First-principles data

Q: What does r2SCAN on r2SCAN+rVV10 geometries give for a surface O atom (bonded to Si, and to Sb of the adsorbate; 0.3 Å below the adsorbate-free surface's top heavy atom; one of 2 alike) beside the adsorbed product of the step O-H* + O-Sb(OEt)2* → (O)2Sb(OEt)* + EtOH (earlier: Sb(OEt)3 binds at O-H and loses OEt as EtOH) on amorphous SiO2 surface with OH at an areal density of 4.1 nm⁻² (coverage 0.69 per nm²) (remark: one small patch, and a learned potential made the glass; the surface is metastable, as it has a lower form; the product may have lower forms; less sure, as electrons probably drifted into a level that the hole pulls down)?
A: The atoms-in-molecules (AIM) charge on O with the core vacancy present and its charge counted is -0.84 e.

Q: What does r2SCAN give for a scandium-for-hafnium substitution neighboring a hydrogen interstitial in m-HfO2 (charge 0)?
A: The q_Bader(O) for one atom 2.9 Å from the defect center is -1.35 e, the q_Bader(O) at 3.1 Å from the defect centre (mean of 2 atoms, lower-valued of 2 distinct sets there) is -1.35 e, the Bader charge on a single O atom at 3.1 Å from the defect centre, the higher of 2 distinct values there is -1.30 e, the mean Bader charge on 2 Hf atoms at 3.3 Å from the defect centre is 2.65 e, the q_Bader(O) for one atom 3.5 Å from the defect center is -1.36 e and the q_Bader(O) for one atom 3.7 Å from the defect center is -1.36 e.

Q: What does r2SCAN give for a scandium-for-zirconium substitution neighboring a titanium-for-zirconium substitution in monoclinic ZrO2 (charge -1)?
A: The q_Bader(O) for one atom 0.6 Å from the defect center is -1.20 e, the q_Bader(O) for one atom 2.3 Å from the defect center is -1.25 e, the q_Bader(O) for one atom 2.4 Å from the defect center is -1.36 e, the q_Bader(O) for one atom 2.5 Å from the defect center is -1.24 e, the q_Bader(O) for one atom 2.8 Å from the defect center is -1.30 e and the mean Bader charge on 2 O atoms at 2.9 Å from the defect centre is -1.33 e.

Q: What does r2SCAN give for a hafnium-for-yttrium substitution neighboring an oxygen interstitial in cubic Y2O3 (charge -1, on the Y site with 6 O at 2.25 to 2.33 Å)?
A: The q_Bader(O) for one atom 1.0 Å from the defect center is -1.36 e, the mean Bader charge on 3 O atoms at 2.1 Å from the defect centre is -1.41 e, the q_Bader(O) for one atom 2.7 Å from the defect center is -1.45 e, the mean Bader charge on 3 Y atoms at 2.8 Å from the defect centre is 2.22 e, the q_Bader(O) for one atom 3.0 Å from the defect center is -1.45 e and the q_Bader(O) for one atom 3.3 Å from the defect center is -1.45 e.

Task: estimate the r2SCAN on r2SCAN+rVV10 geometries result for a surface O atom (bonded to H and 2 La, and to Hf of the adsorbate; 0.1 Å below the adsorbate-free surface's top heavy atom) beside the adsorbed product of the step O-Hf(C5H5)(NMe2)2* + H2O → O-Hf(C5H5)(NMe2)(OH)* + HNMe2 (earlier: HfCp(NMe2)3 binds at O-H and loses NMe2 as HNMe2) on hydroxylated (0001) surface of hexagonal La2O3 with 10.0 OH groups per nm² (coverage 0.83 per nm²) (remark: one of several forms of this termination; the surface is metastable, as it has a lower form; the product may have lower forms; a little less sure, as it converged slowly).
Answer: atoms-in-molecules (AIM) charge on O with the core vacancy present and its charge counted -0.86 e

Task: estimate the r2SCAN result for C on Al's site next to Hf on Al's site in α-Al2O3 [R-3c] (charge +2).
Answer: mean Bader charge on 3 O atoms at 1.8 Å from the defect centre -1.52 e, mean Bader charge on 3 O atoms at 2.1 Å from the defect centre -1.37 e, mean Bader charge on 2 Al atoms at 3.2 Å from the defect centre 2.51 e, mean Bader charge on 3 O atoms at 3.3 Å from the defect centre -1.57 e, mean Bader charge on 3 Al atoms at 3.8 Å from the defect centre 2.51 e and mean Bader charge on 3 O atoms at 4.2 Å from the defect centre -1.67 e

Q: What does r2SCAN give for a silicon-for-hafnium substitution neighboring a tungsten-for-hafnium substitution in ordered Hf0.5Zr0.5O2 [No. 7] (polar orthorhombic phase, Hf and Zr in alternate (001) planes, charge +2)?
A: The q_Bader(O) for one atom 1.3 Å from the defect center is -1.23 e, the q_Bader(O) for one atom 1.5 Å from the defect center is -1.13 e, the q_Bader(O) for one atom 2.1 Å from the defect center is -1.48 e, the net Bader charge of one oxygen atom located 2.5 Å from the center of the defect, for the lower-valued of 2 kinds of site there is -1.51 e, the Bader charge on a single O atom at 2.5 Å from the defect centre, the higher of 2 distinct values there is -1.25 e and the net Bader charge of one oxygen atom located 2.9 Å from the center of the defect, for the lower-valued of 2 kinds of site there is -1.50 e.